Computed values

Formula & Space group & Case & Theory & Result \\
\hline
In3Te4 & R-3m & - & HSE03 & density of electronic states g(E) within roughly 0.4 eV on either side of the Fermi level 0.204 states/eV per atom \\
half-Heusler TiPdGe & - & neutral germanium-on-titanium antisite defect, 24-atom supercell, elemental reference states & LDA & formation energy 2.11 eV \\